Calculated properties

Compound & Space group & System & Functional & Remark & Result & experimental value \\
\hline
AgCrSSe & R3m, rhombohedral & at 1.5 GPa & PBE & - & largest spin moment on one atom 2.742 μB & - \\
GaMgInO4 & R3m & - & PBEsol & doubtful & hole mass (harmonic mean over directions) 2.873 m_e & - \\
ordered K$_{0.5}$Li$_{0.5}$AuS & Amm2, orthorhombic & - & PET-MAD-S 1.6+D3(BJ) (machine-learned potential) & - & volume 23.7 Å³/atom & - \\
WN & P6$_{3}$mc, hexagonal & - & optB86b-vdW & - & density of states within about 0.2 eV of the Fermi level 0.705 states/eV per atom; mean Fermi velocity 3.537 10⁵ m/s & - \\
Heusler MnRh2Sn & Fm-3m & - & PBE & - & formation energy -0.41 eV/atom & - \\
Hf$_{2}$ZrNbO$_{8}$ & Pmm2, orthorhombic & (010)-plane biaxial strain: +2.4%, cell clamped out of plane & PBE & doubtful & density of states within about 0.4 eV of the Fermi level 0.260 states/eV per atom & - \\
HfZr2CrN4 & P4mm & - & BLYP & not the ground state; doubtful: it includes the strain energy of another functional's geometry & formation energy -1.36 eV/atom & - \\
15R-SiC & R3m, rhombohedral & - & r2SCAN & - & density of states within about 0.2 eV of the Fermi level 0.106 states/eV per atom & - \\
HfZrN & Pm, monoclinic & biaxial ε$_{∥}$ = -0.75%, (001) plane & optB88-vdW & - & density of states within about 0.4 eV of the Fermi level 0.494 states/eV per atom & - \\
SrSnS$_{2}$ & P2$_{1}$/c, monoclinic & - & PBEsol & doubtful & mean electron effective mass 0.23 m_e & - \\
Ba$_{2}$AgAuP$_{2}$ & P$\bar{6}$m2, hexagonal & - & PBEsol & doubtful & density of states within about 0.2 eV of the Fermi level 0.073 states/eV per atom & - \\
K$_{6}$ZnSe$_{4}$ & P6$_{3}$mc, hexagonal & at 0.5 GPa & PBE & - & mean electron effective mass 0.28 m_e & - \\
ordered CdSe$_{0.5}$Te$_{0.5}$ & P3m1, trigonal & (0001)-plane biaxial strain: +3%, cell clamped out of plane & r2SCAN & without LO-TO splitting & highest zone-center phonon frequency 161 cm-1 & - \\
ordered CsBr$_{0.5}$I$_{0.5}$ & P4/mmm, tetragonal & (001)-plane biaxial strain: -1.5%, cell clamped out of plane & PBE & - & static dielectric constant 8.8 & - \\
1T-SnS$_{2}$ & - & biaxial ε$_{∥}$ = +0.8%, (0001) plane & PBE0 & - & calculated smallest direct gap 2.965 eV & unstrained SnS2 (CdI2 type (C6), P-3m1): smallest direct gap 2.88 eV (direct transition, optical absorption) \\
V$_{2}$FeSi & Fm$\bar{3}$m, cubic & - & PBE & not the ground state & volume 12.6 Å³/atom & - \\
YSi$_{2}$VO$_{8}$ & I$\bar{4}$m2, tetragonal & fixed InSi$_{2}$VO$_{8}$ cell & mBJ & doubtful & mean electron effective mass 5.49 m_e & - \\
FePI & Pmn2$_{1}$, orthorhombic & - & PBEsol+U & - & lowest optical phonon at the zone centre (negative if imaginary) 118.0 cm⁻¹ & - \\
B2 RuSi & - & biaxial ε$_{∥}$ = -1.5%, (110) plane & PET-MAD-S 1.6 (machine-learned potential) & - & energy relative to the unstrained cell 7.949 meV/atom; mean in-plane stress, positive in tension -7.107 GPa & - \\
CuZr & Cm, monoclinic & biaxial ε$_{∥}$ = -1.5%, (010) plane & PBE & - & density of states within about 0.2 eV of the Fermi level 1.037 states/eV per atom; energy relative to the unstrained cell 4.262 meV/atom; mean in-plane stress, positive in tension -2.683 GPa & - \\
Ba2SrTi3O9 & Cmmm & - & rigid-ion Morse (force field) & without LO-TO splitting & highest zone-center phonon frequency 694 cm-1 & - \\
ordered Ge$_{0.5}$Si$_{0.5}$O$_{2}$ & Cmmm, orthorhombic & fixed SnSiO$_{4}$ cell & PBEsol & doubtful & static dielectric constant 25.1 & - \\
CrFe$_{3}$Ge$_{8}$ & C222, orthorhombic & - & SevenNet-0 (machine-learned potential) & doubtful: it relaxed to a cell whose proportions differ from the given one's by over 8%; without LO-TO splitting & highest zone-center phonon frequency 228 cm-1 & - \\
Bi$_{2}$RuFeO$_{6}$ & C2/m, monoclinic & - & r2SCAN & - & density of states within about 0.2 eV of the Fermi level 0.305 states/eV per atom; spin polarisation near the Fermi level -88.50 %; largest spin moment on one atom 4.001 μB & - \\